Simulation summary

At the DFT-r2SCAN level, the 119Sn Mössbauer spectrum of Y2Cu4Ga3Sn [P-4m2] shows a chemical isomer shift of tin relative to SnO2 or CaSnO3 of 1.66 mm/s, a quadrupole splitting ΔEQ of Sn of 0.96 mm/s, an electric field gradient Vzz at Sn of -11.6 ×10²¹ V/m² and a quadrupole asymmetry parameter for tin of 0.00.

At the DFT-r2SCAN level, Ta5NiRu6 [Immm] shows a K0 of 259 GPa.

According to DFT-r2SCAN, Zr4Os2N [Fd-3m] has an electric field gradient Vzz at N of 0.42 ×10²¹ V/m², a quadrupole asymmetry parameter for nitrogen of 0.00, an absolute value of the nuclear quadrupole coupling constant of nitrogen of 0.207 MHz and a highest NQR transition frequency for N of 0.155 MHz.

According to DFT-r2SCAN, BaPtZn2P [I4mm] has a formation enthalpy of -0.74 eV atom⁻¹.

According to DFT-r2SCAN, ThGeS [I4/mmm] has a resistivity × MFP, worst axis of 209 ×10⁻¹⁶ Ω m².

According to DFT-r2SCAN, Sr2CuZn3Sn4 [P-4m2] has an interband imaginary permittivity ε″ at 3 eV of 18 and an interband imaginary permittivity ε″ at 5 eV of 5.7.

At the DFT-r2SCAN level, GdMnSi [P4/nmm] shows an atomic volume of 19.7 A^3/atom.

According to DFT-r2SCAN, Er2CuGe6 [Amm2] has an atomic volume of 19.0 A^3/atom.

According to r²SCAN+rVV10 shifted to the HSE06 gap, C7H8S3 [P212121] has a direct absorption edge (α = 1 μm⁻¹) of 4.43 eV, a calculated absorption threshold measured from the band-gap energy of 0.02 eV, a direct absorption edge (α = 10 μm⁻¹) of 4.53 eV, an optical absorption coefficient for vertical transitions at a wavelength of 589 nm of 0.00 per μm and an ideal solar cell efficiency for a 0.5 μm thick absorber with direct absorption only of 0.0 %.

At the DFT-r2SCAN level, Ti5RuPd4 [P4/mmm] shows a CIELAB lightness of 74, a CIE 1976 a* coordinate of -1, a colour coordinate b* of 2 and a chroma C* of 2.

At the DFT-r2SCAN level, BaRhIr2Ga4 [R-3m] shows a formation enthalpy of -0.59 eV atom⁻¹.

At the r²SCAN+U+rVV10 level, CsFe2GeI8 [P1] shows a hull distance of 101 meV/atom, a density of 4.36 g/cm³ and a formation energy per atom including spin-orbit coupling of -0.514 eV atom⁻¹.